DFT results

Formula & Functional & Result & expt. \\
\hline
hexagonal GaN (10$\bar{1}$0)/tetragonal Sr$_3$SiO$_5$ (110) heterojunction & r2SCAN+rVV10 with HSE06 band edges & ΔE$_v$ (GaN relative to Sr$_3$SiO$_5$) 0.141 eV; ΔE$_c$ (GaN relative to Sr$_3$SiO$_5$) -2.27 eV & - \\
eulytite-type Bi$_4$Ge$_3$O$_{12}$ (110)/SiC (110) [F$\bar{4}$3m] heterojunction & r2SCAN+rVV10 with HSE06 band edges & ΔE$_v$ (Bi$_4$Ge$_3$O$_{12}$ relative to SiC) -1.40 eV; ΔE$_c$ (Bi$_4$Ge$_3$O$_{12}$ relative to SiC) 0.957 eV & - \\
cubic AgBr (100)/cubic BaSnO$_3$ (100) heterojunction & r2SCAN+rVV10 with HSE06 band edges & ΔE$_v$ (AgBr relative to BaSnO$_3$) 1.79 eV; ΔE$_c$ (AgBr relative to BaSnO$_3$) 1.15 eV & - \\
I41/a BaMoO4(001) on Pm-3m SrTiO3(100) & r2SCAN+rVV10 with HSE06 band edges & ΔE$_v$ (BaMoO$_4$ relative to SrTiO$_3$) -1.38 eV; ΔE$_c$ (BaMoO$_4$ relative to SrTiO$_3$) 0.813 eV & - \\
cubic CeO$_2$ (110)/cubic GaP (110) heterojunction & r2SCAN+rVV10 with HSE06 band edges & ΔE$_v$ (CeO$_2$ relative to GaP) -2.58 eV; ΔE$_c$ (CeO$_2$ relative to GaP) -1.32 eV & - \\
hexagonal BN (0001)/cubic GeTe (111) heterojunction, lattice match 2 & r2SCAN+rVV10 with HSE06 band edges & ΔE$_v$ (BN relative to GeTe) -1.99 eV; ΔE$_c$ (BN relative to GeTe) 3.25 eV & - \\
cubic SrTiO$_3$ (100)/TiO$_2$ (112) [I4$_1$/amd] heterojunction & r2SCAN+rVV10 with HSE06 band edges & ΔE$_v$ (SrTiO$_3$ relative to TiO$_2$) 2.08 eV; ΔE$_c$ (SrTiO$_3$ relative to TiO$_2$) 1.83 eV & the interface of SrTiO3 with TiO2 (anatase): valence band offset = 0.2 eV (TiO2's edge is the higher) \\
trigonal MgBe$_2$N$_2$ (10$\bar{1}$1)/rock-salt MgO (100) heterojunction & r2SCAN+rVV10 with HSE06 band edges & ΔE$_v$ (MgBe$_2$N$_2$ relative to MgO) 2.67 eV; ΔE$_c$ (MgBe$_2$N$_2$ relative to MgO) 1.41 eV & - \\
Fm-3m SrF2(111) on P-3m1 Ac2O3(0001) & r2SCAN+rVV10 with HSE06 band edges & ΔE$_v$ (SrF$_2$ relative to Ac$_2$O$_3$) -3.25 eV; ΔE$_c$ (SrF$_2$ relative to Ac$_2$O$_3$) 0.935 eV & - \\
cubic GaSb (100)/proustite Ag$_3$AsS$_3$ (11$\bar{2}$0) heterojunction & r2SCAN+rVV10 with HSE06 band edges & ΔE$_v$ (GaSb relative to Ag$_3$AsS$_3$) 0.895 eV; ΔE$_c$ (GaSb relative to Ag$_3$AsS$_3$) -0.267 eV & - \\
orthorhombic SnS (100)/tetragonal MgSiAs$_2$ (100) heterojunction & r2SCAN+rVV10 with HSE06 band edges & ΔE$_v$ (SnS relative to MgSiAs$_2$) -0.476 eV; ΔE$_c$ (SnS relative to MgSiAs$_2$) -1.00 eV & - \\
tetragonal CuGaSe$_2$ (110)/orthorhombic LaGaO$_3$ (100) heterojunction & r2SCAN+rVV10 with HSE06 band edges & ΔE$_v$ (CuGaSe$_2$ relative to LaGaO$_3$) 3.23 eV; ΔE$_c$ (CuGaSe$_2$ relative to LaGaO$_3$) -0.908 eV & - \\
Fm-3m AgCl(110) on P21/c Ca3WO6(001) & r2SCAN+rVV10 with HSE06 band edges & ΔE$_v$ (AgCl relative to Ca$_3$WO$_6$) 1.24 eV; ΔE$_c$ (AgCl relative to Ca$_3$WO$_6$) -1.02 eV & - \\
orthorhombic LaScO$_3$ (100)/orthorhombic SrSnO$_3$ (001) heterojunction & r2SCAN+rVV10 with HSE06 band edges & ΔE$_v$ (LaScO$_3$ relative to SrSnO$_3$) 0.331 eV; ΔE$_c$ (LaScO$_3$ relative to SrSnO$_3$) 2.60 eV & - \\
monoclinic BiVO$_4$ (010)/chalcopyrite CuBS$_2$ (101) heterojunction & r2SCAN+rVV10 with HSE06 band edges & ΔE$_v$ (BiVO$_4$ relative to CuBS$_2$) -2.18 eV; ΔE$_c$ (BiVO$_4$ relative to CuBS$_2$) -1.78 eV & - \\
Fdd2 Ba3P4(110) on P42/mnm GeO2(110) & r2SCAN+rVV10 with HSE06 band edges & ΔE$_v$ (Ba$_3$P$_4$ relative to GeO$_2$) 3.64 eV; ΔE$_c$ (Ba$_3$P$_4$ relative to GeO$_2$) 0.956 eV & - \\
α-B$_6$O (01$\bar{1}$2)/rhombohedral Ga$_2$O$_3$ (01$\bar{1}$2) heterojunction & r2SCAN+rVV10 with HSE06 band edges & ΔE$_v$ (B$_6$O relative to Ga$_2$O$_3$) 4.01 eV; ΔE$_c$ (B$_6$O relative to Ga$_2$O$_3$) 2.18 eV & - \\
tetragonal BiOI (001)/tetragonal LaOBr (001) heterojunction & r2SCAN+rVV10 with HSE06 band edges & ΔE$_v$ (BiOI relative to LaOBr) 0.475 eV; ΔE$_c$ (BiOI relative to LaOBr) -2.54 eV & - \\
Fm-3m LiF(100) on Fm-3m CdF2(111) & r2SCAN+rVV10 with HSE06 band edges & ΔE$_v$ (LiF relative to CdF$_2$) -0.285 eV; ΔE$_c$ (LiF relative to CdF$_2$) 6.34 eV & - \\
antifluorite K$_2$Te (110)/cubic Cu$_3$NbSe$_4$ (110) heterojunction, lattice match 2 & r2SCAN+rVV10 with HSE06 band edges & ΔE$_v$ (K$_2$Te relative to Cu$_3$NbSe$_4$) 0.128 eV; ΔE$_c$ (K$_2$Te relative to Cu$_3$NbSe$_4$) 0.761 eV & - \\
cubic RbF (100)/cubic ZnSe (100) heterojunction & r2SCAN+rVV10 with HSE06 band edges & ΔE$_v$ (RbF relative to ZnSe) -4.13 eV; ΔE$_c$ (RbF relative to ZnSe) 1.27 eV & - \\
wolframite InNbO$_4$ (010)/monoclinic InTaO$_4$ (010) heterojunction & r2SCAN+rVV10 with HSE06 band edges & ΔE$_v$ (InNbO$_4$ relative to InTaO$_4$) -0.00781 eV; ΔE$_c$ (InNbO$_4$ relative to InTaO$_4$) -0.498 eV & - \\
Pm-3m KTaO3(100) on Pm-3m BaSnO3(100) & r2SCAN+rVV10 with HSE06 band edges & ΔE$_v$ (KTaO$_3$ relative to BaSnO$_3$) -1.20 eV; ΔE$_c$ (KTaO$_3$ relative to BaSnO$_3$) -0.358 eV & - \\
tetragonal InGaP$_2$ (100) [zincblende (110)]/tetragonal BaZrN$_2$ (001) heterojunction & r2SCAN+rVV10 with HSE06 band edges & ΔE$_v$ (InGaP$_2$ relative to BaZrN$_2$) -0.656 eV; ΔE$_c$ (InGaP$_2$ relative to BaZrN$_2$) -0.859 eV & - \\